First-principles data

Calculations on the Ga primary knock-on atom (PKA) in cubic gallium antimonide in No. 216 ([-1 0.15 0.55] recoil in a 144-atom cell at 0 K, 4-fold Sb coordination, launched 46° from the vector to a bonded neighbour, initial line of flight passing 1.2 Å from the Sb atom 4.9 Å ahead) with r²SCAN molecular dynamics (remark: not checked against measurements; the atoms were still rearranging at a trajectory's end; from the kinematics of one head-on collision with a free atom) yield a kinematic threshold energy E_th of incident Xe ions for any lasting lattice damage of 26.2 eV and a knock-on threshold E_th (incident electron energy, any stable defect) of 504 keV.